{"compound": "clean Si(001)-2×1, strained by +3.0% in its plane", "system": "reaction Sb (adatom) + Si (top layer) → Sb (top layer) + Si (adatom) (incorporation of an adatom), simulation box cross-sectional area: 2.51 nm2", "method": "r2SCAN+rVV10", "remark": "a bare dimer is flat rather than buckled in some state; on this stretched face a flat dimer may be lower", "Hirshfeld charge of the Sb atom (as an adatom) [e]": 0.09, "Hirshfeld charge of the Sb atom (in the top layer) [e]": 0.08}